First-principles data

Task: estimate the r2SCAN+rVV10 result for the α-Pt2Si(112)/cubic CoSi2(111) interface.
Answer: interface separation energy 2.88 J/m^2, shortest interatomic distance across the interface 2.31 angstrom and work function difference (Pt2Si minus CoSi2) 0.0932 eV